Simulation summary

[r2SCAN+rVV10] bare Co(0001) surface, Cl atom (bonded to 3 Co of the surface; one of 3 alike) of reacted PCl3 (split into P (on Co) and 3 × Cl (on Co)), coverage 1.19 per nm² (remark: other products may be lower): length of the shortest bond from chlorine to surface cobalt = 2.32 Å, distance from Cl to the farthest surface Co atom bonded to it = 2.34 Å, height above the topmost non-hydrogen atom of the adsorbate-free surface = 1.9 Å